Q: What does PET-OMAD-S+D3(BJ) (machine-learned potential) give for Al<sub>3</sub>As<sub>2</sub>Ga<sub>2</sub>Sb<sub>3</sub>(11-20) (space group R3m, #160) (t<sub>film</sub> = 4.2 Å)?
A: The surface formation energy is 0.75 J m-2.

Task: estimate the HSE06 result for LiO<sub>6</sub>Si<sub>2</sub>V pyroxene(001) (t<sub>film</sub> = 9.9 Å) (remark: doubtful: it includes the strain energy of another functional's geometry).
Answer: surface formation energy 1.30 J m-2

Q: What does PET-OMat-S (machine-learned potential) give for the (110) surface of WRhPt (space group I4mm) (11.7 Å film)?
A: The surface formation energy is 2.58 J m-2.

Task: estimate the HSE06 result for the (100) facet of BaAl<sub>2</sub>S<sub>4</sub> (barium thioaluminate) (space group P4/nbm, #125) (t<sub>film</sub> = 15.3 Å).
Answer: surface formation energy 0.22 J m-2

Task: estimate the PBEsol result for the (110) surface of WPd8 (space group I4/mmm) (11.6 Å film).
Answer: surface formation energy 1.79 J m-2

Task: estimate the HSE06 result for the (10-10) facet of BaHfS<sub>3</sub> (barium hafnium sulfide) (space group R-3c, #167) (t<sub>film</sub> = 4.1 Å).
Answer: surface formation energy 0.38 J m-2

Task: estimate the r2SCAN result for the (11-20) surface of Lu2Te3 (space group R-3) (11.0 Å film).
Answer: surface formation energy 0.59 J m-2

Q: What does r2SCAN give for BaLaP<sub>2</sub>Pd<sub>2</sub>(11-20) (space group P-3m1, #164) (t<sub>film</sub> = 6.3 Å)?
A: The surface formation energy is 1.14 J m-2.

Q: What does r2SCAN give for Al<sub>2</sub>GaInO<sub>6</sub>(100) (space group C2/c, #15) (t<sub>film</sub> = 8.0 Å)?
A: The surface formation energy is 0.47 J m-2.

Q: What does MACE-MPA-0 (machine-learned potential) give for BaSb<sub>2</sub>Th(11-20) (space group R-3m, #166) (t<sub>film</sub> = 6.9 Å)?
A: The surface formation energy is 0.77 J m-2.

Q: What does EAM (force field) give for Co<sub>9</sub>Ta<sub>2</sub>W(0001) (space group P-3m1, #164) (t<sub>film</sub> = 6.2 Å)?
A: The surface formation energy is 2.16 J m-2.

Task: estimate the r2SCAN result for AlCTa<sub>2</sub> MAX phase(11-20) (space group P6<sub>3</sub>/mmc, #194) (t<sub>film</sub> = 4.6 Å).
Answer: surface formation energy 2.84 J m-2

Task: estimate the HISS result for Cu<sub>2</sub>Li<sub>2</sub>S<sub>4</sub>Ti(001) (space group I-42m, #121) (t<sub>film</sub> = 11.2 Å) (remark: doubtful: it includes the strain energy of another functional's geometry).
Answer: surface formation energy 0.40 J m-2

Q: What does PBEsol give for the (101) surface of Sr2Ag (space group I4/mcm) (13.2 Å film)?
A: The surface formation energy is 0.46 J m-2.

Q: What does LDA give for AgGaSTe(010) (space group Cc, #9) (t<sub>film</sub> = 12.7 Å) (remark: doubtful: it includes the strain energy of another functional's geometry)?
A: The surface formation energy is 0.43 J m-2.

Task: estimate the HSE06 result for the (110) surface of Ti2PdCu2 (space group P4/nmm) (6.7 Å film) (remark: doubtful: it includes the strain energy of another functional's geometry).
Answer: surface formation energy 1.85 J m-2

Task: estimate the r2SCAN result for the (110) surface of LaY2In3 (space group P4/mmm) (5.3 Å film).
Answer: surface formation energy 0.91 J m-2

Task: estimate the r2SCAN+SOC result for the (100) surface of CuIn2PSe2 (space group I-4m2) (4.1 Å film).
Answer: surface formation energy 0.44 J m-2

Task: estimate the MACE-MPA-0 (machine-learned potential) result for the (110) surface of HgZnSe2 (space group I-42d) (8.3 Å film).
Answer: surface formation energy 0.20 J m-2

Q: What does r2SCAN+SOC give for Cu<sub>4</sub>Pt<sub>5</sub>(100) (space group I4/mmm, #139) (t<sub>film</sub> = 12.1 Å) (remark: doubtful: it includes the strain energy of another functional's geometry)?
A: The surface formation energy is 1.82 J m-2.

Q: What does SCAN+rVV10 give for the (110) facet of SrV<sub>2</sub>O<sub>6</sub> (strontium metavanadate) (space group C2/m, #12) (t<sub>film</sub> = 13.4 Å) (remark: doubtful: it includes the strain energy of another functional's geometry)?
A: The surface formation energy is 0.71 J m-2.

Task: estimate the PBEsol result for CrN<sub>3</sub>Sr<sub>2</sub>(001) (space group P-1, #2) (t<sub>film</sub> = 12.1 Å).
Answer: surface formation energy 0.91 J m-2

Q: What does PBEsol give for Pt<sub>3</sub>Sb<sub>2</sub>(110) (space group Ibam, #72) (t<sub>film</sub> = 11.1 Å)?
A: The surface formation energy is 1.52 J m-2.

Q: What does rMS-RPBEl give for the (11-20) surface of InSnSb (space group P3m1) (10.7 Å film) (remark: doubtful: it includes the strain energy of another functional's geometry)?
A: The surface formation energy is 0.36 J m-2.

Q: What does MACE-MPA-0 (machine-learned potential) give for SiTi<sub>2</sub>Zn<sub>5</sub>(100) (space group Pbam, #55) (t<sub>film</sub> = 13.7 Å)?
A: The surface formation energy is 1.71 J m-2.

Q: What does HSE12s give for the (10-10) surface of Y3Sb2S (space group P-3m1) (14.4 Å film) (remark: doubtful: it includes the strain energy of another functional's geometry)?
A: The surface formation energy is 1.37 J m-2.

Task: estimate the PBEsol result for rhombohedral indium(III) oxide(0001) (t<sub>film</sub> = 7.3 Å).
Answer: surface formation energy 1.14 J m-2

Task: estimate the HSE06 result for CaNb<sub>2</sub>O<sub>6</sub>Sr(100) (space group I-42m, #121) (t<sub>film</sub> = 5.6 Å) (remark: doubtful: it includes the strain energy of another functional's geometry).
Answer: surface formation energy 1.22 J m-2

Task: estimate the LDA result for AgCaSr(100) (space group I4mm, #107) (t<sub>film</sub> = 3.8 Å).
Answer: surface formation energy 0.92 J m-2

Task: estimate the r2SCAN result for MoW<sub>6</sub>(110) (space group C2/m, #12) (t<sub>film</sub> = 8.7 Å).
Answer: surface formation energy 3.73 J m-2

Task: estimate the HSE06 result for HfPo(11-20) (space group P6<sub>3</sub>/mmc, #194) (t<sub>film</sub> = 7.4 Å) (remark: doubtful: it includes the strain energy of another functional's geometry).
Answer: surface formation energy 0.60 J m-2

Q: What does N12 give for ScZr<sub>7</sub>(100) (space group Immm, #71) (t<sub>film</sub> = 7.8 Å) (remark: doubtful: it includes the strain energy of another functional's geometry)?
A: The surface formation energy is 1.97 J m-2.